Calculated properties

We ran r²SCAN on the antimony–silicon complex (Sb(Ge)–Si(Ge)) in diamond-cubic Ge (Fd-3m, cubic) (at the measured lattice, charge +1, atom: Ge with 3 Ge at 2.44 to 2.45 Å and 1 Sb at 2.63 Å, 2.6 Å from the defect) and found that its Bader charge of Ge (ground state) is 0.00 e and its change in the Bader charge of Ge (from the perfect crystal) is 0.00 e.
When the nitrogen–phosphorus complex (N(O)–P(Ge)) in hexagonal GeO2 (charge 0, atom: Ge with 1 N at 1.76 Å and 3 O at 1.77 to 1.78 Å, 1.8 Å from the defect) is calculated with r²SCAN, the Bader charge of Ge (ground state) is 2.44 e and the change in the Bader charge of Ge (from the perfect crystal) is -0.08 e.